## vacant O site near the boundary between non-crystalline HfO2 and non-crystalline SiO2, z = 1.5 Å into amorphous SiO2, with z = 0 at interface 1
TASK results
remark: one site in one model; a metastable level in HSE06; the same calculation in HSE06 missed its lab check
+2/+1 CTL referenced to the VBM of amorphous HfO2: 3.33 eV
+1/0 CTL referenced to the VBM of amorphous HfO2: 2.49 eV

## V_O–N complex near the a-HfO2/a-Al2O3 interface, z = 0.1 Å into amorphous Al2O3, with z = 0 at interface 1
DFT (r2SCAN) results
remark: one site in one model; a metastable level in HSE06; the glass itself may hold the carrier; the defect moves or rebonds away from this site; includes a wider rearrangement of the stack; an unsure charge correction; its depth differs with its charge; the same calculation in HSE06 missed its lab check
+4/+3 CTL referenced to the VBM of amorphous HfO2: 0.61 eV